Calculated properties

a-InGaZnO$_4$, metal atom (of those within 4 Å) whose 1s level changes most at interstitial H (charge +1) | r2SCAN ΔSCF (remark: not checked against measurements; a learned potential made the glass; without the cell's charged background, about 0.2 eV higher per unit of positive charge; some sites include a lasting rearrangement of the glass) | Ga 2p binding energy minus its mean value in the defect-free film (averaged over 25 Ga sites) 0.29 eV | ΔE$_B$(Ga 2p) relative to the Ga average in the defect-free film (minimum of 25 Ga sites) -0.17 eV | highest Ga 2p core-level shift among 25 Ga sites, relative to the mean Ga 2p binding energy of the defect-free film 0.65 eV | Ga 2p BE shift vs. the defect-free film's Ga mean (average of the 17 sites with 4 O as bonded neighbors) 0.34 eV | Ga 2p BE shift vs. the defect-free film's Ga mean (average of the 8 sites with 5 O as bonded neighbors) 0.20 eV | In 3d binding energy minus its mean value in the defect-free film (averaged over 11 In sites) 0.20 eV
a-Ga$_2$O$_3$, Ga atom (with a share of the trapped electrons; neighbours O at 1.96, 1.97, 1.98 and 2.17 Å; nearest metal Ga at 2.52 Å; 1.72 Å from the defect) at an O vacancy (charge 0; the missing O was bonded to 3 Ga; nearest metals Ga at 1.3 Å, Ga at 1.7 Å, Ga at 2.4 Å, Ga at 3.3 Å and Ga at 3.7 Å) | LAK ΔSCF on r2SCAN geometries (remark: not checked against measurements; a learned potential made the glass) | ΔE$_B$(Ga 2p) with respect to the pristine-film Ga average -0.37 eV